First-principles data

LuAu₂In (Fm3̄m, no. 225), Pb incorporated on the In sublattice, 1-in-8 replacement by PET-OMAD-S (machine-learned potential) → energy of substitution 0.5 eV
Hf4ZrN5 (I4/m), neutral N vacancy (next to 4 Hf and 2 Zr), 30-atom cell, from the pure elements by r2SCAN+rVV10 (remark: doubtful: it includes the strain energy of another functional's geometry) → energy of formation 3.7 eV
YPdAl (P31m, no. 157) by r²SCAN → mean density of states in a window of roughly ±0.4 eV centred on EF 0.633 states/eV per atom
SnGe3Se2Te2 (Pm), neutral Sn-on-Te antisite (6-fold site), 32-atom cell, from the pure elements by PET-MAD-S 1.6 (machine-learned potential) → energy of formation 1.6 eV
Sn₂GeSe₆ (C2/m, no. 12), free-standing 2D crystal, 2 monolayers by PBE+D3(BJ) → VBM depth below vacuum 5.8 eV
Pb₃SSeTe (P3m1, no. 156), neutral antisite S on the Se sublattice, calculated in a cell of 24 atoms by GGA-PBE → mean radial displacement of the defect's first coordination shell (positive outward) -0.051 Å, max. displacement of host atoms 0.058 Å
TiPtSi₂ (Pmc2₁, no. 26) by GGA-PBE → volume per atom 15 Å³ per atom
rock-salt YBi (Fm-3m), (001) surface, 12.5 Å film by r²SCAN → work function 3.9 eV
NaLuS₂ (R3̄m, no. 166) by r²SCAN → a-axis lattice constant 3.888 Å, unit-cell parameter c 19.79 Å; vs observed: a = 3.885, c = 19.87 Å (α-NaFeO2 type, X-ray diffraction)
Y₆Fe₃Cu (P3̄, no. 147) by GGA-PBEsol → volume per atom 22 Å³ per atom
Li₅TlIn (R3m, no. 160), (112̄0) surface, d_slab = 4.6 Å by DFT-LDA (remark: doubtful) → mean density of states in a window of roughly ±0.2 eV centred on EF 0.511 states/eV per atom
beta-SbO₂ (C2/c, no. 15), (001) surface, d_slab = 3.9 Å by DFT-LDA (remark: doubtful: it includes the strain energy of another functional's geometry) → surface energy γ 1.2 J m-2
Cd2SSe (P3m1), (11-20) surface, 8.6 Å film by HSE06@PBE → electron affinity (EA) 4.1 eV
AlB₂N₃ (Cm, no. 8), (010) surface, d_slab = 4.0 Å by HSE06@PBE → electron affinity (EA) 3.8 eV
FeB-type TiSi (Pnma, no. 62) by AM05 (remark: doubtful: it includes the strain energy of another functional's geometry) → heat of formation -0.9 eV atom⁻¹; vs observed: formation enthalpy -159 kJ/mol, or -0.824 eV/atom
CoPtGeSi (Pmc2₁, no. 26), (010) surface, d_slab = 6.0 Å by GGA-PBEsol → surface energy γ 2.0 J m-2
CdTe, (110) surface, d_slab = 9.3 Å by HSE06@PBE → calculated minimum direct band gap 2.038 eV; vs observed: bulk CdTe (zinc blende, F-43m): band gap 1.5 eV
SnGe7SSe5Te2 (Pm) by HSE06@PBE → calculated bandgap 0.8 eV
MnFe₃ (Cmmm, no. 65), (010) surface, d_slab = 3.9 Å by GGA-PBEsol (remark: doubtful) → surface energy γ 2.8 J m-2
Ga2BAsSb2 (Imm2), (100) surface, 7.9 Å film by GGA-PBEsol → surface energy γ 0.5 J m-2
TiWAl4 (Amm2), (010) surface, 5.7 Å film by GGA-PBEsol → mean density of states in a window of roughly ±0.2 eV centred on EF 0.820 states/eV per atom
AuAg2 (P-3m1), (0001) surface, 14.5 Å film by r²SCAN → mean density of states in a window of roughly ±0.2 eV centred on EF 0.280 states/eV per atom
TaTiO₄ (Cmmm, no. 65) by GGA-PBE → a-axis lattice constant 6.678 Å, lattice constant b 6.815 Å, unit-cell parameter c 3.022 Å, ρ 7.072 g/cm³, average nearest-neighbor distance 2.018 Å, shortest interatomic contact 2.011 Å
GdInN₂ (R3̄m, no. 166), (112̄0) surface, d_slab = 3.5 Å by GGA-PBE → highest spin moment of any atom 6.759 μB
Ag₂Ni₃Sn₂ (C2/m, no. 12), (001) surface, d_slab = 5.0 Å by GGA-PBE → calculated bandgap 0.0 eV
TaWMo₂Se₈ (Pmm2, no. 25), neutral Se-site vacancy (next to 2 Mo and 1 Ta), 24 atoms per supercell, pure elements as reference by PET-OMat-S (machine-learned potential) (remark: doubtful: it includes the strain energy of another functional's geometry) → energy of formation 2.8 eV
MoRe₃S₄Te₄ (R3m, no. 160), neutral antisite S on the Re sublattice, calculated in a cell of 48 atoms by GGA-PBEsol → mean density of states in a window of roughly ±0.4 eV centred on EF 0.307 states/eV per atom
InAlO₃ (R3m, no. 160) by MACE-MPA-0 (machine-learned potential) → volume per atom 11 Å³ per atom
GaAl₂P₂As (P1, no. 1), neutral antisite Ga on the Al sublattice (site 2 of 4), 24 atoms per supercell, pure elements as reference by GGA-PBE → energy of formation 0.4 eV
PdNiSi (P3m1, no. 156), (112̄0) surface, d_slab = 7.9 Å by GGA-PBEsol → average nearest-neighbor distance 2.327 Å, vertical distance between the film's topmost and bottommost nuclei 6.552 Å, shortest interatomic contact 2.247 Å
TiZr5N6 (P-6m2), Nb substituting for Zr (site 2 of 3), 20% Nb by DFT-LDA → mean density of states in a window of roughly ±0.4 eV centred on EF 0.311 states/eV per atom
SiO2 (Pna21) by GGA-PBE → a-axis lattice constant 5.137 Å, lattice constant b 7.130 Å, unit-cell parameter c 5.097 Å, ρ 2.138 g/cm³, average nearest-neighbor distance 1.625 Å, shortest interatomic contact 1.625 Å; vs observed: SiO2 (amorphous, fused quartz fiber): density 2.2 g/cm³